Task: estimate the r²SCAN result for trigonal GeHfO₈Si₂ in P3 (+1.6% biaxial strain in (0001), no Poisson relaxation).
Answer: mean distance to the closest neighbouring atom 1.652 angstrom, shortest Hf–X distance (X in the first shell) 1.924 angstrom and distance from Hf to its farthest first-shell neighbor 1.939 angstrom

Task: estimate the HSE06+D3 result for O1-NiO₂ in P-3m1 (ε = +3% along [0001], all other strain components zero).
Answer: mean distance to the closest neighbouring atom 1.847 angstrom, shortest O–X distance (X in the first shell) 1.847 angstrom and distance from O to its farthest first-shell neighbor 1.847 angstrom

Task: estimate the r²SCAN result for Fe2PtAl3 in P4/mmm (+2% uniaxial strain along [100], other dimensions held).
Answer: mean distance to the closest neighbouring atom 2.511 angstrom, shortest Al–X distance (X in the first shell) 2.468 angstrom and distance from Al to its farthest first-shell neighbor 2.971 angstrom

Q: What does r²SCAN+D3(BJ) give for rhombohedral As₈Te₃ in R-3m (-4.5% biaxial strain in (0001), no Poisson relaxation)?
A: The mean distance to the closest neighbouring atom is 2.625 angstrom, the shortest Te–X distance (X in the first shell) is 2.742 angstrom and the distance from Te to its farthest first-shell neighbor is 2.889 angstrom.

Q: What does HSE give for tetragonal Cs₂F₅Fe in P4/mmm (using the Rb₂FeF₅ cell parameters)?
A: The mean distance to the closest neighbouring atom is 2.191 angstrom and the average distance from the Cs site to its 10 nearest neighbors is 3.032 angstrom.

Q: What does HSE give for Pt2SnGeSe2 in P21 (-4.5% biaxial strain in the (001) plane, other dimensions held)?
A: The mean distance to the closest neighbouring atom is 2.450 angstrom, the shortest Pt–X distance (X in the first shell) is 2.429 angstrom and the distance from Pt to its farthest first-shell neighbor is 2.578 angstrom.

Task: estimate the GGA-PBEsol result for orthorhombic CoGdSn₂ in Cmmm (using the GdCoGa₂ cell parameters).
Answer: mean distance to the closest neighbouring atom 2.500 angstrom and mean first-shell distance ⟨R⟩ for the Sn site 2.430 angstrom

Q: What does r²SCAN give for Ta2TiSi3C6 in P3m1 (+3% biaxial strain in the (11-20) plane, other dimensions held)?
A: The mean distance to the closest neighbouring atom is 1.990 angstrom, the shortest Ti–X distance (X in the first shell) is 2.021 angstrom and the distance from Ti to its farthest first-shell neighbor is 2.198 angstrom.

Q: What does HSE give for Cu6SnMoS8 in F-43m (+5.4% shear strain between [110] and [001])?
A: The mean distance to the closest neighbouring atom is 2.295 angstrom, the shortest Cu–X distance (X in the first shell) is 2.307 angstrom and the distance from Cu to its farthest first-shell neighbor is 2.346 angstrom.

Q: What does r²SCAN give for monoclinic CdGeO₄Zn₂ in P2/m (using the CdSnZn₂O₄ cell parameters)?
A: The mean distance to the closest neighbouring atom is 2.224 angstrom and the average distance from the Ge site to its 6 nearest neighbors is 2.394 angstrom.

Q: What does r²SCAN give for rhombohedral Ga₂O₆SbSc in R3 (using the ScSbIn₂O₆ cell parameters)?
A: The mean distance to the closest neighbouring atom is 1.958 angstrom and the average distance from the Ga site to its 6 nearest neighbors is 2.159 angstrom.

Task: estimate the r²SCAN result for NiAg2Al3 in P3m1 (on the lattice of NiAg2In3).
Answer: mean distance to the closest neighbouring atom 2.783 angstrom and mean first-shell distance ⟨R⟩ for the Al site 3.039 angstrom

Q: What does r²SCAN give for L21-AlNi₂Ti (+1.6% biaxial strain in (001), no Poisson relaxation)?
A: The mean distance to the closest neighbouring atom is 2.559 angstrom, the shortest Al–X distance (X in the first shell) is 2.559 angstrom and the distance from Al to its farthest first-shell neighbor is 2.559 angstrom.

Task: estimate the GGA-PBEsol result for cubic Cs₃F₆Sc in Fm-3m (using the Cs₃TbF₆ cell parameters).
Answer: mean distance to the closest neighbouring atom 2.424 angstrom and average distance from the Sc site to its 6 nearest neighbors 2.037 angstrom

Q: What does GGA-PBEsol give for monoclinic Cr₂N₄TiZr in C2/m (UUD spin structure)?
A: The mean distance to the closest neighbouring atom is 2.055 angstrom.

Q: What does r²SCAN+D3(BJ) give for trippkeite (As₂CuO₄) (+1.5% biaxial strain in (110), no Poisson relaxation)?
A: The mean distance to the closest neighbouring atom is 1.814 angstrom, the shortest As–X distance (X in the first shell) is 1.771 angstrom and the distance from As to its farthest first-shell neighbor is 1.834 angstrom.

Task: estimate the r²SCAN result for orthorhombic Ag₆Au₂Bi in Immm (shear strain of +2.25% between the [100] and [001] directions).
Answer: mean distance to the closest neighbouring atom 2.845 angstrom, shortest Au–X distance (X in the first shell) 2.896 angstrom and distance from Au to its farthest first-shell neighbor 3.093 angstrom

Task: estimate the HSE result for orthorhombic FHHgO in Pmn2₁ (using the HCdOF cell parameters).
Answer: mean distance to the closest neighbouring atom 1.458 angstrom and average distance from the Hg site to its 6 nearest neighbors 2.325 angstrom

Q: What does GGA-PBEsol give for tetragonal LaRu₂Si₂ in I4/mmm (using the URu₂Si₂ cell parameters)?
A: The mean distance to the closest neighbouring atom is 2.494 angstrom and the average distance from the La site to its 16 nearest neighbors is 3.143 angstrom.

Task: estimate the r²SCAN result for orthorhombic CoNi₃Si₈ in Cmmm (+2.25% biaxial strain in (010), no Poisson relaxation).
Answer: mean distance to the closest neighbouring atom 2.332 angstrom, shortest Co–X distance (X in the first shell) 2.318 angstrom and distance from Co to its farthest first-shell neighbor 2.333 angstrom

Q: What does r²SCAN give for triclinic CuWO4 in P-1 (+2.4% biaxial strain in the (001) plane, other dimensions held)?
A: The mean distance to the closest neighbouring atom is 1.870 angstrom, the shortest W–X distance (X in the first shell) is 1.792 angstrom and the distance from W to its farthest first-shell neighbor is 2.202 angstrom.

Q: What does r²SCAN give for LiCuAg3Zn4 in Imm2 (+1.5% biaxial strain in the (010) plane, other dimensions held)?
A: The mean distance to the closest neighbouring atom is 2.632 angstrom, the shortest Li–X distance (X in the first shell) is 2.628 angstrom and the distance from Li to its farthest first-shell neighbor is 2.855 angstrom.

Q: What does r²SCAN give for Ta9Ir in C2/m (+2% uniaxial strain along [010], other dimensions held)?
A: The mean distance to the closest neighbouring atom is 2.805 angstrom, the shortest Ta–X distance (X in the first shell) is 2.795 angstrom and the distance from Ta to its farthest first-shell neighbor is 3.339 angstrom.

Task: estimate the r²SCAN result for Ga5Al3As8 in R3m (+1% uniaxial strain along [11-20], other dimensions held).
Answer: mean distance to the closest neighbouring atom 2.459 angstrom, shortest As–X distance (X in the first shell) 2.455 angstrom and distance from As to its farthest first-shell neighbor 2.471 angstrom